Computed values

Calculations on an O atom (bonded to 2 Ga and 1 Zn; 3.99 Å from the defect) at an O vacancy holding one H (charge +1; as H on metal; the missing O was bonded to 3 Ga; nearest metals Ga at 1.7 Å, Ga at 1.9 Å, Ga at 2.0 Å, Zn at 3.5 Å and Zn at 3.5 Å) in amorphous In-Ga-Zn oxide (In:Ga:Zn = 1:3:2) with r²SCAN (remark: such values missed their lab check; a learned potential made the glass) yield a ¹⁷O QCC (C_Q) of 5.48 MHz and an EFG tensor asymmetry of 0.11. Calculations on an In atom (bonded to 6 O at 2.12 to 2.30 Å) in amorphous In-Ga mixed oxide with a molar In-to-Ga ratio of 3:1 (melt-quench model no. 1, without defects) with LAK on r²SCAN geometries (remark: such values missed their lab check, which had only other elements; a learned potential made the glass) yield an indium-115 quadrupolar coupling C_Q of -119 MHz. Calculations on gaseous WO2(NMe2)⁻ (singlet, anion of: (dimethylamido)dioxotungsten) with ωB97X-D3(BJ) yield a central atom–ligand distance d(W–O) of 1.741 Å, a d(W–N) of 1.970 Å, a ∠N–W–O of 120 ° and an O-W-O bond angle of 119 °. With optB88-vdW on rev-vdW-DF2 geometries, we obtain for an ordered monolayer of the phosphonic acid C18H39O3P (R-PO(OH)2 → RPO3H* + ½ H2, R = octadecyl) on bare Cu(100) (4.51 molecules per nm², 2 per cell) (remark: not checked against measurements; noisy by about 0.05 eV) a work function Φ of the uncoated substrate of 4.83 eV.